[r²SCAN] La2IrPt3As4 [P-4m2]: Ir magnetic moment = 0.26 μB
[r²SCAN+rVV10] Au2GeTe3 [Cmc21]: occupied Te 5s band center relative to the Fermi level = -12.16 eV, number of electrons in occupied 5p states per Te atom = 4.3, occupied Te 5p band center relative to the Fermi level = -3.76 eV